First-principles data

Calculations on a Zr atom (bonded to 6 O at 2.04 to 2.25 Å; 3.4 Å from the defect's centre; 3.1 Å into the orthorhombic Hf0.5Zr0.5O2 from the electrode's outer plane that the polarization points towards) at C on O's site (in the electrode's outer plane that the polarization points towards) in a stack of orthorhombic-phase Hf0.5Zr0.5O2 layer contacted on both sides by W(001), with oxygen added at 6.0 atoms nm⁻² with r²SCAN ΔSCF (remark: atoms' shifts narrowly missed their lab check; one small model of the interface; the stack has a lower, rebuilt form; atoms move off their sites; a final state screened by an electron from the metal, up to 1 eV under the poorly screened one; the oxide's binding energies are probably too high) yield a shift in Zr 3d core-electron binding energy (CEBE) on going from ZrF4 gas (vacuum-level zero) to the solid (Fermi-level zero) of -9.25 eV.